First-principles data

Cs₂UAs₂S₆ (space group C2/m)
functional: r2SCAN+rVV10
formation energy: -0.99 eV per atom

Ag₂PbAuCl₆ (space group P1̄)
functional: r2SCAN+rVV10
formation energy: -0.76 eV per atom

InCrSnF₆ (space group P3m1)
functional: r2SCAN+U+rVV10
formation energy: -2.54 eV per atom

CaHf₂N₃ (space group Immm)
functional: r²SCAN
formation energy: -1.66 eV per atom

BaAgZn2 (space group R-3m)
functional: r²SCAN
formation energy: -0.21 eV per atom

AgMnIO6 (space group P312)
functional: r²SCAN
formation energy: -0.84 eV per atom

C20H22O4 (space group C2)
functional: r2SCAN+rVV10
formation energy: -0.17 eV per atom

Sr₆Ga₂N (space group Fm3̄m)
functional: r²SCAN
formation energy: -0.40 eV per atom